Simulation summary

Formula	System	Method	Remark	log₁₀ of the forward rate constant k_f (s⁻¹) at 200 °C	log₁₀ of the forward rate constant k_f (s⁻¹) at 300 °C	log₁₀ of the forward rate constant k_f (s⁻¹) at 400 °C
elementary step Rh(cyclo[C(CH2)CHCHCHCH])(CHD)* → Rh(CHD)* + cyclo[C(CH2)CHCHCHCH]* over Rh(111)	chd: 1,3-cyclohexadiene	harmonic transition-state theory on optB88-vdW//rev-vdW-DF2	the same calculation in rev-vdW-DF2 missed its lab check on barriers; an adsorbate's ring lies on the surface, and has nearly left its metal; no saddle, as the path falls straight to the products	10.7	11.1	11.3